DFT results

Crystal	System	Theory	Remark	Solute-induced change in the work of separation per solute atom in the Rice-Wang model, lowest-energy site on either fracture surface (negative = embrittling) [eV]
Sc at the Σ9 (221)[1-10] symmetric tilt grain boundary in bcc Mo	one solute atom per 0.89 nm²	PBEsol	only its sign in r2SCAN was checked against measurements	-0.50